HSEsol run on hexagonal Zr3Ti3CoSe2 in P-62m, #189, Cl atom occupying a Se lattice site (Cl_Se), Cl doping level: 16.7% finished: electronic DOS in a window of about ±0.4 eV centered on the Fermi energy = 0.478 states/eV per atom
r²SCAN run on hexagonal Sr2FeGa3 in P63/mmc, #194, Al atom occupying a Fe lattice site (Al_Fe), 1 in every 6 substituted (remark: not the ground state) finished: electronic DOS in a window of about ±0.4 eV centered on the Fermi energy = 0.470 states/eV per atom, degree of spin polarisation around E_F = -18.72 %, total magnetic moment per cell = 13.12 μ_B, largest atomic spin magnetic moment = 3.050 μ_B